According to r²SCAN, one O atom captured by the Si monovacancy in titanium disilicide [Fddd] (O next to 1 Si and 2 Ti) has a shortest oxygen-silicon distance of 1.74 angstrom, a shortest oxygen-titanium distance of 1.91 angstrom and a distance from O to the nearest ideal Si lattice site (vacant) of 1.29 angstrom.